HISS predicts that cobalt substituting for platinum (Co_Pt) in tetragonal Pt₂HfMgSr (No. 119) (on 1 of 10 sublattice sites) has a near-Fermi-level density of states (DOS, window half-width ≈ 0.4 eV) of 0.447 states/eV per atom. DFT (PBEsol) gives a neutral boron self-interstitial (Bᵢ) in hexagonal CrB₂ (No. 194) (periodic cell with 48 atoms) a near-Fermi-level density of states (DOS, window half-width ≈ 0.4 eV) of 0.338 states/eV per atom. r2SCAN+rVV10 gives phosphorus substituting for tellurium (P_Te) (5-fold site) in monoclinic CoTaTe₂ (No. 14) (on 1 of 16 sublattice sites) a near-Fermi-level density of states (DOS, window half-width ≈ 0.4 eV) of 0.686 states/eV per atom. WC gives a neutral tellurium self-interstitial (Teᵢ) in tetragonal Al₂AgTe₄ (No. 111) (periodic cell with 28 atoms) a near-Fermi-level density of states (DOS, window half-width ≈ 0.4 eV) of 0.321 states/eV per atom. HSE06 hybrid DFT gives a neutral missing tin atom (v_Sn) (site 2 of 4) in trigonal Sn₄Cu₃Au (No. 164) (periodic cell with 48 atoms) a near-Fermi-level density of states (DOS, window half-width ≈ 0.4 eV) of 0.295 states/eV per atom. DFT (PBEsol) predicts that a neutral Pd vacancy in YRh2PdGa4 (R-3m) (32-atom cell) has a near-Fermi-level density of states (DOS, window half-width ≈ 0.4 eV) of 0.466 states/eV per atom. r2SCAN+D3(BJ) predicts that P substituting for N (site 1 of 2) in Y5TiN6 (C2/m) (1 in 18) has a near-Fermi-level density of states (DOS, window half-width ≈ 0.4 eV) of 0.172 states/eV per atom. DFT (PBEsol) gives sodium substituting for tantalum (Na_Ta) in 1T-TaS₂ (No. 164) (with 11.1% sodium) a near-Fermi-level density of states (DOS, window half-width ≈ 0.4 eV) of 0.354 states/eV per atom. DFT (PBEsol) gives a neutral lanthanum self-interstitial (Laᵢ) in hexagonal In₂Pd₃La (No. 194) (periodic cell with 36 atoms) a near-Fermi-level density of states (DOS, window half-width ≈ 0.4 eV) of 0.504 states/eV per atom. DFT (PBEsol) gives Ge substituting for Sn in Mg3RuPd2Sn3 (P-62m) (1 in 9) a near-Fermi-level density of states (DOS, window half-width ≈ 0.4 eV) of 0.423 states/eV per atom. r2SCAN meta-GGA predicts that hafnium substituting for tantalum (Hf_Ta) in tetragonal Al₂RhTa (No. 123) (on 1 of 8 sublattice sites) has a near-Fermi-level density of states (DOS, window half-width ≈ 0.4 eV) of 0.301 states/eV per atom. DFT (PBEsol) predicts that manganese substituting for titanium (Mn_Ti) (site 1 of 4) in trigonal NbTi₄HfN₆ (No. 156) (on 1 of 16 sublattice sites) has a near-Fermi-level density of states (DOS, window half-width ≈ 0.4 eV) of 0.425 states/eV per atom, an electron spin polarization in an energy window around EF of 5.44 %, a total magnetization of the cell of 3.855 μ_B and a largest on-site spin moment of 3.410 μ_B. HSE06 hybrid DFT predicts that a neutral aluminum-on-vanadium antisite (Al_V) in hexagonal AlV₂N (No. 194) (periodic cell with 32 atoms) has a near-Fermi-level density of states (DOS, window half-width ≈ 0.4 eV) of 0.483 states/eV per atom. r2SCAN+rVV10 gives Cd substituting for Zn in Hf4ZnN3 (P63/mmc) (1 in 6) a near-Fermi-level density of states (DOS, window half-width ≈ 0.4 eV) of 0.317 states/eV per atom. SOGGA11 gives monoclinic Ga₆Cu₆Y (No. 12) a near-Fermi-level density of states (DOS, window half-width ≈ 0.4 eV) of 0.260 states/eV per atom. r2SCAN meta-GGA gives Co substituting for Ru in MnRu2As (Fm-3m) (1 in 16) a near-Fermi-level density of states (DOS, window half-width ≈ 0.4 eV) of 0.478 states/eV per atom, an electron spin polarization in an energy window around EF of 87.69 %, a total magnetization of the cell of 33.02 μ_B and a largest on-site spin moment of 3.635 μ_B. HSE06 hybrid DFT predicts that a neutral F vacancy (site 2 of 3) in FrAgF5 (C2/m) (28-atom cell) (remark: doubtful) has a near-Fermi-level density of states (DOS, window half-width ≈ 0.4 eV) of 0.136 states/eV per atom. DFT-LDA predicts that a neutral tantalum self-interstitial (Taᵢ) in trigonal TaHfSSe₃ (No. 156) (periodic cell with 24 atoms) has a near-Fermi-level density of states (DOS, window half-width ≈ 0.4 eV) of 0.486 states/eV per atom. DFT (PBEsol) gives zinc substituting for copper (Zn_Cu) (next to 8 Al and 2 Ru) in tetragonal Al₈Cu₂IrRu (No. 89) (on 1 of 8 sublattice sites) a near-Fermi-level density of states (DOS, window half-width ≈ 0.4 eV) of 0.446 states/eV per atom. MGGAC predicts that tetragonal AlGaTi (No. 141) has a near-Fermi-level density of states (DOS, window half-width ≈ 0.4 eV) of 0.394 states/eV per atom. TM predicts that SrMgAu2Zn (C2) has a near-Fermi-level density of states (DOS, window half-width ≈ 0.4 eV) of 0.465 states/eV per atom. r2SCAN meta-GGA predicts that magnesium substituting for silver (Mg_Ag) (site 1 of 2) in rhombohedral Ag₄Pt₃ (No. 146) (on 1 of 16 sublattice sites) has a near-Fermi-level density of states (DOS, window half-width ≈ 0.4 eV) of 0.538 states/eV per atom. r2SCAN meta-GGA predicts that Nb substituting for Ta (next to 4 Co and 8 Ru) in Ta2Ru5Co (P4/mmm) (12.5% Nb) has a near-Fermi-level density of states (DOS, window half-width ≈ 0.4 eV) of 1.067 states/eV per atom. rev-vdW-DF2 gives tin substituting for germanium (Sn_Ge) (site 2 of 3) in monoclinic SrBaGe₃ (No. 15) (on 1 of 18 sublattice sites) a near-Fermi-level density of states (DOS, window half-width ≈ 0.4 eV) of 0.467 states/eV per atom. DFT-LDA gives chromium substituting for molybdenum (Cr_Mo) (site 1 of 2) in trigonal Mo₂V₃ZrN₆ (No. 156) (with 25% chromium) a near-Fermi-level density of states (DOS, window half-width ≈ 0.4 eV) of 0.551 states/eV per atom. v2-sregTM gives cubic VZr₃N₄ (No. 221) (remark: not the ground state) a near-Fermi-level density of states (DOS, window half-width ≈ 0.4 eV) of 0.382 states/eV per atom, an electron spin polarization in an energy window around EF of 27.83 % and a largest on-site spin moment of 1.984 μ_B. DFT (PBEsol) predicts that orthorhombic VTi₂Si₂Ge (No. 65) has a near-Fermi-level density of states (DOS, window half-width ≈ 0.4 eV) of 0.680 states/eV per atom. TPSS gives cubic Au₇Ca (No. 225) a near-Fermi-level density of states (DOS, window half-width ≈ 0.4 eV) of 0.335 states/eV per atom. r2SCAN meta-GGA gives a neutral germanium-on-silicon antisite (Ge_Si) (site 2 of 2) in triclinic Pd₄Pt₂GeSi₂ (No. 1) (periodic cell with 27 atoms) a near-Fermi-level density of states (DOS, window half-width ≈ 0.4 eV) of 0.208 states/eV per atom. v2-sregTM gives a neutral missing platinum atom (v_Pt) (site 2 of 4) in tetragonal AlPt₉Ta₂ (No. 123) (periodic cell with 24 atoms) a near-Fermi-level density of states (DOS, window half-width ≈ 0.4 eV) of 0.528 states/eV per atom. vdW-DF2 predicts that a neutral missing tellurium atom (v_Te) in trigonal SnHfS₂Te₂ (No. 164) (periodic cell with 24 atoms) has a near-Fermi-level density of states (DOS, window half-width ≈ 0.4 eV) of 0.448 states/eV per atom. DFT (PBEsol) gives aluminum substituting for nickel (Al_Ni) in rhombohedral NiLaO₃ (No. 167) (on 1 of 8 sublattice sites) a near-Fermi-level density of states (DOS, window half-width ≈ 0.4 eV) of 0.317 states/eV per atom, an electron spin polarization in an energy window around EF of -7.89 %, a total magnetization of the cell of 1.558 μ_B and a largest on-site spin moment of 0.188 μ_B.